Simulation summary

Formula & Symmetry & System & Method & Density of states within about 0.4 eV of the Fermi level [states/eV per atom] \\
\hline
HfSc$_{4}$Mg$_{3}$ & No. 123 & neutral Sc monovacancy (V$_{Sc}$) (next to 4 Hf, 4 Mg and 4 Sc), periodic cell with 32 atoms & r²SCAN-L & 1.117 \\